DFT results

SiF₄ on the Si-terminated PtSi(011) surface (axes b < a < c) by optB88-vdW//rev-vdW-DF2 (remark: the same calculation in rev-vdW-DF2 missed its lab check) => adsorption energy (negative if bound) -0.30 eV, formation energy (against HF(g), SiH4(g) and H2(g)) -5.66 eV
(CH₃)₃CN/t-WSi₂(112), Si-terminated surface, periodic surface cell of 1.66 square nanometres by optB88-vdW//rev-vdW-DF2 (remark: not checked against measurements) => mean formation energy per adsorbate (0.6 per nm², against CH4(g), NH3(g) and H2(g)) 1.60 eV, mean formation energy per adsorbate (1.2 per nm², against CH4(g), NH3(g) and H2(g)) 1.60 eV, mean formation energy per adsorbate (1.8 per nm², against CH4(g), NH3(g) and H2(g)) 1.66 eV, mean formation energy per adsorbate (2.4 per nm², against CH4(g), NH3(g) and H2(g)) 1.68 eV, mean formation energy per adsorbate (4.2 per nm², against CH4(g), NH3(g) and H2(g)) 2.44 eV
bare TiN(100), reaction MoO2Cl2 → MoO2Cl* + Cl* at a full inhibitor layer of acetylacetone (enol) (bound by Hacac → C5H7O2* + ½ H2; 3.4 per nm²), less one molecule per cell,, 1.78 nm² cell, gas at 10 Pa by transition-state theory on rev-vdW-DF2//r2SCAN+rVV10 (remark: not checked against measurements; from a constrained structure, not a true saddle; its electronic state is in doubt; the adsorbed precursor is ionized, so this holds only at about one per cell; the rate leaves out the wait in a deeper state, so may be far too fast; the top may be a constrained point on the way into the layer; with estimated vibrations) => Arrhenius activation energy of the reaction from the adsorbed state (400 °C) 0.29 eV, log10 of the rate constant of the reaction from the adsorbed state in s⁻¹ (400 °C) 10.0
gas-phase dissociative electron attachment e⁻ + Ta(OEt)5 → Ta(OEt)4 + OEt⁻ by PBE0-D3(BJ)//ωB97X-D3(BJ) (remark: not checked against measurements) => thermochemical threshold energy at 0 K 2.81 eV
fragmentation of adsorbed RuCl₂(CO) into RuCl₂ and CO adspecies on Al-terminated RuAl(100) by rev-vdW-DF2 (remark: this method missed its lab check; the saddle has no imaginary mode on a rigid slab) => activation barrier from the adsorbed reactant 2.07 eV
amorphous In-Ga oxide (In:Ga = 2:1), In atom (bonded to 4 O and 1 H; to 6 O without the defect; 2.01 Å from the defect) at an O vacancy holding one H (charge +1; as H on metal; the missing O was bonded to 1 In and 2 Ga; nearest metals Ga at 2.1 Å, Ga at 2.5 Å, In at 3.1 Å, Ga at 3.2 Å and Ga at 3.6 Å) by LAK on r2SCAN geometries (remark: such values missed their lab check, which had only other elements; a learned potential made the glass; the sign means little, as η is near 1) => quadrupole coupling C_Q of ¹¹⁵In 265 MHz
Ti(C₆H₆)₂/Al(C₂H₅)₃ thermal ALD process for TiAl on Al-terminated γ-TiAl(110), doses: 10 Pa for 2 s then 100 Pa for 10 s, with 5 s purges by a mean-field microkinetic model on RPBE//rev-vdW-DF2 (worse than guessing on published processes) (remark: this model missed its lab check; the model has no sink for the precursor's carbon, so any that stays limits growth; saturation is unsure, as dense layers rebuild the surface; no growth of TiAl, with solid TiC favoured; that may be false, as this functional puts deposition too far uphill; not yet steady) => net Al growth per cycle (100 °C) 0.00 atoms/nm², net Ti growth per cycle (100 °C) 0.00 atoms/nm², net Al growth per cycle (300 °C) 0.069 atoms/nm², net Ti growth per cycle (300 °C) 0.00 atoms/nm²
subsurface interstitial H under the Al-terminated θ-CuAl2(001) surface, the most weakly bound atom of an adsorbed layer of 9.6 H atoms/nm² (7 per cell), with the others left on the surface, most stable site 2.15 to 5 Å deep by rev-vdW-DF2 => vibrational frequency of H in the fixed host (lowest of three modes) 186 cm⁻¹, vibrational frequency of H in the fixed host (middle of three modes) 475 cm⁻¹, vibrational frequency of H in the fixed host (highest of three modes) 2011 cm⁻¹
Nb (Im-3m), Mg on Nb's site by DFT-r2SCAN (remark: the same calculation in PBEsol missed its lab check) => relaxation volume 1.9 Å³, slope of the formation energy with tensile biaxial strain in the (110) plane -10 meV/%, slope of the formation energy with tensile strain under uniaxial stress along [100] -6 meV/%
CH₃N(C)CH₂(a) → CH₃NC(a) + CH₂(a) on the copper (111) surface by optB88-vdW//rev-vdW-DF2 (remark: the same calculation in rev-vdW-DF2 missed its lab check; a stray imaginary mode, so a lower structure may lie near) => activation barrier from the adsorbed reactant 1.13 eV
SiCl(CH₂)(CH₃)₂ + H₂ abstraction channel of the gas-phase H + SiCl(CH₃)₃ reaction by ωB97M-V//ωB97X-D3(BJ) => reaction enthalpy at 298 K -4.8 kJ/mol, Gibbs energy of reaction at 100 °C and 1 bar -17.4 kJ/mol, Gibbs energy of reaction at 200 °C and 1 bar -20.8 kJ/mol, Gibbs energy of reaction at 300 °C and 1 bar -24.2 kJ/mol, Gibbs energy of reaction at 400 °C and 1 bar -27.7 kJ/mol
amorphous Ta2O5 with 4.7 OH per nm², reaction O-H* + Ru(dmpd)2 → O-Ru(dmpd)* + Hdmpd (Ru(dmpd)2 = bis(2,4-dimethylpentadienyl)ruthenium), 1.27 nm² cell, gas at 10 Pa by transition-state theory on rev-vdW-DF2//r2SCAN+rVV10 (remark: this method missed its lab check on sticking probabilities; a higher saddle may lie on the way; an upper limit; one patch of a glass that a learned potential made; the slab has a lower form) => log10 of the net rate per site in s⁻¹, ignoring competing reactions (150 °C) 2.5, log10 of the net rate per site in s⁻¹, ignoring competing reactions (250 °C) 3.1, log10 of the net rate per site in s⁻¹, ignoring competing reactions (350 °C) 3.2, log10 of the net rate per site in s⁻¹, ignoring competing reactions (450 °C) 2.8
Cu2O(100) with 5.6 bridging OH per nm² (a model of copper's native oxide), reaction [C2H3O2]* + Hf(NMe2)4 → NMe2* + [C2H3O2]Hf(NMe2)3* (Hf(NMe2)4 = tetrakis(dimethylamido)hafnium) at a full inhibitor layer of acetic acid (bound by AcOH + OH* → C2H3O2* + H2O; 5.6 per nm²), 1.43 nm² cell, gas at 10 Pa by transition-state theory on HSE06-D3(BJ)//r2SCAN+rVV10 (remark: not checked against measurements; an unconfirmed saddle; with estimated vibrations) => Arrhenius activation energy of the reaction from the adsorbed state (250 °C) 1.48 eV, log10 of the rate constant of the reaction from the adsorbed state in s⁻¹ (250 °C) -1.1, log10 of the forward rate per site in s⁻¹, ignoring the reverse reaction (250 °C) -18.1
alpha-Ti (P6₃/mmc), point defect Fᵢ, at the global minimum of its migration energy profile by DFT-r2SCAN (remark: the same calculation in PBEsol missed its lab check) => relaxation volume 6.1 Å³
half-Heusler PbAuY, r2SCAN-optimized geometry by r2SCAN with spin–orbit coupling (remark: its Fermi surface is small, so slight doping could change this greatly; it has a gap, or nearly one, in some functional, so may be no metal) => product ρλ of resistivity and mean free path (constant mean free path) 324 ×10⁻¹⁶ Ω m²
fluorinated silicate glass (SiOF) containing 7 at.% F (Si₃₆F₈O₆₈ cell), reaction Si-F + H2O → Si-OH + HF of one molecule with one Si-F bond, local environment of one 1.58 Å bond selected for an energetically low transition state: target Si linked to 1 F and 3 O, outgoing F to 1 Si by PBE0-D3(BJ) on r2SCAN+rVV10 geometries (remark: barely checked against measurements; the glass is a bond-switching model; probably about 0.2 eV too low, to judge by coupled cluster on molecules) => transition-state energy (relative to the free gas and the empty glass) 0.78 eV, activation barrier (from the molecule's lowest state beside the bond) 0.40 eV